{"compound": "gas-phase dissociative ionization e⁻ + Mn(MeCp)(CO)2 → Mn(CO)2 + MeCp⁺ + 2 e⁻", "method": "PBE0-D3(BJ)//ωB97X-D3(BJ)", "remark": "not checked against measurements; a ground state's spin is unsure", "thermochemical threshold at 0 K [eV]": 11.21}
{"compound": "gas-phase dissociative ionization e⁻ + P(NMe2) → P⁺ + NMe2 + 2 e⁻", "method": "ωB97M-V//ωB97X-D3(BJ)", "remark": "not checked against measurements", "thermochemical threshold at 0 K [eV]": 13.25}